Calculations on lead hafnium niobium sulfide (Pb<sub>2</sub>HfNbS<sub>6</sub>) (Pmm2) with PET-OMat-S (machine-learned potential) (remark: without LO-TO splitting) yield a highest Γ-point phonon frequency of 446 cm-1.
Experimentally, HfTiO4 (orthorhombic, Pbcn) has an optical gap of 3.42 eV (film, as deposited, indirect allowed transition, XPS Hf:Ti 0.48:0.52, optical absorption). With RPBE, we obtain for hafnium titanium oxide (HfTiO<sub>4</sub>) (I-4m2) (+2.4% biaxial strain in the (001) plane, other dimensions held) a calculated energy band gap of 2.26 eV.
With SevenNet-0 (machine-learned potential), we obtain for Ca2HfRuO6 (C2/m) (remark: without LO-TO splitting) a highest Γ-point phonon frequency of 738 cm-1.
Calculations on a two-dimensional structure of iron iodide (FeI<sub>2</sub>) (-2% uniaxial strain along a shortest lattice vector) with SevenNet-l3i5 (machine-learned potential) yield a strain energy of -30.82 meV per atom and a uniaxial stress (tension positive) of 0.941 N/m.
With PBE, we obtain for sodium copper oxide (NaCu<sub>7</sub>O<sub>4</sub>) (C2/m) (+1.5% shear strain between [010] and [001]) a mean distance to the closest neighbouring atom of 1.885 Å, a min. Cu–1NN distance of 1.831 Å and a distance from copper to the furthest atom in its first coordination sphere of 1.885 Å.
With r2SCAN, we obtain for PdNi intermetallic (R-3m) a magnetization M of 0.57 μ_B/atom.
Calculations on Mn<sub>2</sub>Pt<sub>3</sub>Ni<sub>3</sub> intermetallic (P4mm) (+3% uniaxial strain along [100], other dimensions held) with PBEsol yield an electronic DOS in a window of about ±0.2 eV centered on the Fermi energy of 1.005 states/eV per atom, a degree of spin polarisation around E<sub>F</sub> of 12.03 %, a maximum site-projected spin moment of 3.489 μB, a strain energy of 10.78 meV per atom and an axial stress under uniaxial loading (tensile positive) of 8.758 GPa.
Calculations on Ta3NbC4 (Cmmm) (+3% uniaxial strain along [001]) with PBE (remark: doubtful) yield a strain energy of 14.92 meV per atom.
Calculations on PdTe2 (P-3m1) with TPSS yield an electronic DOS in a window of about ±0.2 eV centered on the Fermi energy of 0.483 states/eV per atom and an avg. Fermi velocity v<sub>F</sub> of 6.453 10⁵ m/s.
Calculations on TaMoO4 (P21/c) with MACE-MPA-0 (machine-learned potential) (remark: doubtful: it relaxed to a cell whose proportions differ from the given one's by over 8%) yield a modulus of rigidity (Hill average) of 78.30 GPa, an E<sub>VRH</sub> of 209.9 GPa, a Poisson's ratio ν<sub>H</sub> in the Hill approximation of 0.340, an isotropic aggregate V<sub>P</sub> of 6.533 km s⁻¹, a transverse wave speed c<sub>T</sub> in a polycrystalline solid of 3.216 km s⁻¹ and a Debye temperature from elastic constants of 463.7 K.
With PBEsol, we obtain for copper zinc hafnium sulfide (Cu<sub>2</sub>ZnHfS<sub>4</sub>) (I-4) (+1% uniaxial strain along [110]) a m<sub>e</sub>* of 0.58 m_e.
With r2SCAN, we obtain for wurtzite GeSi (P6<sub>3</sub>mc) a calculated minimum vertical band gap of 0.783 eV.
Calculations on Ag<sub>2</sub>GaAl<sub>3</sub> intermetallic (Pmmm) (at 3 GPa) with PBE yield a calculated energy band gap of 0.00 eV.
Calculations on AsGaInSb (R3m) (+3% uniaxial strain along [0001]) with revTPSS yield a V/N of 29.2 A^3/atom.
With PBE, we obtain for zirconium titanium oxide (ZrTiO<sub>4</sub>) (I-4m2) (+3% biaxial strain in the (001) plane) a minimum optical phonon frequency ω<sub>min</sub> at the Γ point (imaginary modes negative) of -260.3 cm-1 and an average high-frequency dielectric constant of 5.660.
Calculations on a two-dimensional structure of Br<sub>6</sub>GaSb with AM05 yield an E<sub>vac</sub> − E<sub>CBM</sub> of 4.26 eV.